Simulation summary

We ran r2SCAN on SrAgGe2O6 (No. 15) and found that its principal component of the electric field gradient at the germanium site is -8.76 ×10²¹ V/m², its (V_xx − V_yy)/V_zz at the Ge site is 0.13, its absolute value of eQV_zz/h at the germanium nucleus is 41.5 MHz and its frequency of the uppermost Ge NQR line is 6.91 MHz.
We ran r2SCAN+U on Ra2CrTaO6 (No. 225) and found that its principal component of the electric field gradient at the radium site is -0.022 ×10²¹ V/m², its (V_xx − V_yy)/V_zz at the Ra site is 0.00, its principal component of the electric field gradient at the chromium site is 0.019 ×10²¹ V/m², its (V_xx − V_yy)/V_zz at the Cr site is 0.00, its absolute value of eQV_zz/h at the chromium nucleus is 0.068 MHz and its frequency of the uppermost Cr NQR line is 0.034 MHz.
We ran r2SCAN on Ba2SrGe2 (C2/c) and found that its principal component of the electric field gradient at the barium site is 10.9 ×10²¹ V/m², its (V_xx − V_yy)/V_zz at the Ba site is 0.77, its absolute value of eQV_zz/h at the barium nucleus is 62.2 MHz, its frequency of the uppermost Ba NQR line is 34.1 MHz, its principal component of the electric field gradient at the strontium site is 4.71 ×10²¹ V/m² and its (V_xx − V_yy)/V_zz at the Sr site is 0.97.
We ran r2SCAN+rVV10 on NaIn2PaTe4 (No. 10) and found that its principal component of the electric field gradient at the sodium site is -0.22 ×10²¹ V/m², its (V_xx − V_yy)/V_zz at the Na site is 0.68, its absolute value of eQV_zz/h at the sodium nucleus is 0.541 MHz and its frequency of the uppermost Na NQR line is 0.291 MHz.
We ran r2SCAN on Sc4ZrIn2 (No. 2) and found that its principal component of the electric field gradient at the zirconium site is 4.52 ×10²¹ V/m², its (V_xx − V_yy)/V_zz at the Zr site is 0.52, its absolute value of eQV_zz/h at the zirconium nucleus is 19.2 MHz and its frequency of the uppermost Zr NQR line is 5.51 MHz.
When La4RhAg (F-43m) is calculated with r2SCAN, the principal component of the electric field gradient at the rhodium site is 9.82 ×10²¹ V/m², the (V_xx − V_yy)/V_zz at the Rh site is 0.00, the principal component of the electric field gradient at the silver site is -2.69 ×10²¹ V/m² and the (V_xx − V_yy)/V_zz at the Ag site is 0.00.
When Y2MnAuC (No. 123) is calculated with r2SCAN, the principal component of the electric field gradient at the carbon site is -1.09 ×10²¹ V/m² and the (V_xx − V_yy)/V_zz at the C site is 0.00.
When AgCd2GaSe2S2 (Pm) is calculated with r2SCAN+rVV10, the principal component of the electric field gradient at the silver site is 8.47 ×10²¹ V/m², the (V_xx − V_yy)/V_zz at the Ag site is 0.70, the principal component of the electric field gradient at the gallium site is -5.67 ×10²¹ V/m², the (V_xx − V_yy)/V_zz at the Ga site is 0.36, the absolute value of eQV_zz/h at the gallium nucleus is 23.5 MHz and the frequency of the uppermost Ga NQR line is 12.0 MHz.